Within PET-MAD-S 1.6 (machine-learned potential), intermetallic Ca₃Au₂ (P3̄m1) is found to have a Hill-averaged shear modulus GH of 18.10 GPa, an isotropic Young's modulus in the Voigt–Reuss–Hill (VRH) scheme of 47.23 GPa, a single-crystal elastic constant C11 of 62.22 GPa, a single-crystal elastic constant C12 of 28.08 GPa, a single-crystal elastic constant C13 of 30.18 GPa and a single-crystal elastic constant C33 of 60.97 GPa.
Within PET-OMAD-S (machine-learned potential), scandium aluminum nitride (Sc₃AlN₄) (Cmmm) is found to have a Hill-averaged shear modulus GH of 156.1 GPa, an isotropic Young's modulus in the Voigt–Reuss–Hill (VRH) scheme of 375.5 GPa, a ν (Hill average) of 0.203, a vL (polycrystal) of 9.852 km s⁻¹, an isotropic aggregate VS of 6.015 km s⁻¹ and a Debye characteristic temperature from elastic data of 903.6 K.
CO₃Zr₄ (P2/m) was studied in MACE-MPA-0 (machine-learned potential) (remark: doubtful: it relaxed to a cell whose proportions differ from the given one's by over 8%), where its Hill-averaged shear modulus GH equals 77.84 GPa, its isotropic Young's modulus in the Voigt–Reuss–Hill (VRH) scheme equals 207.1 GPa, its ν (Hill average) equals 0.330, its vL (polycrystal) equals 6.667 km s⁻¹, its isotropic aggregate VS equals 3.355 km s⁻¹ and its Debye characteristic temperature from elastic data equals 479.4 K.
Ag2ScGaSSe3 (P1) was studied in HISS, where its Hill-averaged shear modulus GH equals 14.41 GPa, its isotropic Young's modulus in the Voigt–Reuss–Hill (VRH) scheme equals 39.82 GPa, its max. Γ phonon freq. (computed cell) equals 359.5 cm⁻¹, its mixing enthalpy with respect to C2 Ag₂Ga₂SSe₃ and C2 Ag₂Sc₂SSe₃ equals 7.882 meV/atom, its ν (Hill average) equals 0.381 and its vL (polycrystal) equals 3.917 km s⁻¹.
CdHgZn2Se4 (I-4) was studied in MACE-MPA-0+D3(BJ) (machine-learned potential), where its Hill-averaged shear modulus GH equals 16.74 GPa, its isotropic Young's modulus in the Voigt–Reuss–Hill (VRH) scheme equals 45.49 GPa, its max. Γ phonon freq. (computed cell) equals 213.4 cm⁻¹, its mixing enthalpy with respect to I4̄2d CdZnSe₂ and I4̄2d HgZnSe₂ equals 0.181 meV/atom, its ν (Hill average) equals 0.359 and its vL (polycrystal) equals 3.526 km s⁻¹.
Within PET-OMat-S (machine-learned potential), AlAs₂Bi₂Ga₃ (Pmm2) is found to have a Hill-averaged shear modulus GH of 27.01 GPa, an isotropic Young's modulus in the Voigt–Reuss–Hill (VRH) scheme of 67.40 GPa, a ν (Hill average) of 0.248, a vL (polycrystal) of 3.707 km s⁻¹, an isotropic aggregate VS of 2.146 km s⁻¹ and a Debye characteristic temperature from elastic data of 232.3 K.
GeMgO₈P₂ (C2/m) was studied in DFT-PBEsol, where its Hill-averaged shear modulus GH equals 71.35 GPa, its isotropic Young's modulus in the Voigt–Reuss–Hill (VRH) scheme equals 170.4 GPa, its ν (Hill average) equals 0.194, its vL (polycrystal) equals 7.073 km s⁻¹ and its isotropic aggregate VS equals 4.357 km s⁻¹.
strontium palladium copper nitride (Sr₂PdCuN) (P4/mmm) was studied in DFT-HSE06, where its Hill-averaged shear modulus GH equals 36.57 GPa, its isotropic Young's modulus in the Voigt–Reuss–Hill (VRH) scheme equals 92.22 GPa, its single-crystal elastic constant C11 equals 119.1 GPa, its single-crystal elastic constant C12 equals 30.18 GPa, its single-crystal elastic constant C13 equals 27.92 GPa and its single-crystal elastic constant C33 equals 175.9 GPa.
Within PET-OMat-S (machine-learned potential), Hf3TiCN3 (P3m1) is found to have a Hill-averaged shear modulus GH of 136.5 GPa, an isotropic Young's modulus in the Voigt–Reuss–Hill (VRH) scheme of 343.1 GPa, a single-crystal elastic constant C11 of 454.9 GPa, a single-crystal elastic constant C12 of 147.9 GPa, a single-crystal elastic constant C13 of 97.40 GPa and a single-crystal elastic constant C33 of 523.4 GPa.
BeMg₃STe₃ (R3m) was studied in PET-OMat-S (machine-learned potential), where its Hill-averaged shear modulus GH equals 16.92 GPa, its isotropic Young's modulus in the Voigt–Reuss–Hill (VRH) scheme equals 44.81 GPa, its single-crystal elastic constant C11 equals 68.72 GPa, its single-crystal elastic constant C12 equals 34.88 GPa, its single-crystal elastic constant C13 equals 25.82 GPa and its single-crystal elastic constant C33 equals 72.52 GPa.
Within PET-OMAD-S (machine-learned potential), In3Ga2N5 (R3m) is found to have a Hill-averaged shear modulus GH of 62.16 GPa, an isotropic Young's modulus in the Voigt–Reuss–Hill (VRH) scheme of 163.1 GPa, a single-crystal elastic constant C11 of 238.0 GPa, a single-crystal elastic constant C12 of 98.15 GPa, a single-crystal elastic constant C13 of 84.45 GPa and a single-crystal elastic constant C33 of 294.8 GPa.
Within SevenNet-l3i5 (machine-learned potential), CoGe₂NiSi₂ (R3m) is found to have a Hill-averaged shear modulus GH of 27.42 GPa, an isotropic Young's modulus in the Voigt–Reuss–Hill (VRH) scheme of 77.13 GPa, a single-crystal elastic constant C11 of 181.1 GPa, a single-crystal elastic constant C12 of 123.8 GPa, a single-crystal elastic constant C13 of 114.5 GPa and a single-crystal elastic constant C33 of 169.9 GPa.
Within rVV10, Pt₂S₂Se₄W (P3m1) is found to have a Hill-averaged shear modulus GH of 25.81 GPa, an isotropic Young's modulus in the Voigt–Reuss–Hill (VRH) scheme of 65.34 GPa, a single-crystal elastic constant C11 of 139.1 GPa, a single-crystal elastic constant C12 of 45.07 GPa, a single-crystal elastic constant C13 of 27.93 GPa and a single-crystal elastic constant C33 of 36.65 GPa.
Within PET-OMAD-S (machine-learned potential), ZrSnC2 (P3m1) is found to have a Hill-averaged shear modulus GH of 50.33 GPa, an isotropic Young's modulus in the Voigt–Reuss–Hill (VRH) scheme of 134.5 GPa, a single-crystal elastic constant C11 of 229.4 GPa, a single-crystal elastic constant C12 of 113.8 GPa, a single-crystal elastic constant C13 of 91.38 GPa and a single-crystal elastic constant C33 of 193.2 GPa.
Within PET-MAD-S 1.6 (machine-learned potential), Ba2SrCaBi2Br2 (R3m) is found to have a Hill-averaged shear modulus GH of 12.61 GPa, an isotropic Young's modulus in the Voigt–Reuss–Hill (VRH) scheme of 32.57 GPa, a max. Γ phonon freq. (computed cell) of 155.9 cm⁻¹, a mixing enthalpy with respect to R3̄m BaCaBiBr and R3̄m BaSrBiBr of 4.664 meV/atom, a ν (Hill average) of 0.291 and a vL (polycrystal) of 2.941 km s⁻¹.
BeBiCa₂Sb (Cmc2₁) was studied in DFT-PBEsol, where its Hill-averaged shear modulus GH equals 25.94 GPa, its isotropic Young's modulus in the Voigt–Reuss–Hill (VRH) scheme equals 64.34 GPa, its ν (Hill average) equals 0.240, its vL (polycrystal) equals 3.783 km s⁻¹ and its isotropic aggregate VS equals 2.213 km s⁻¹.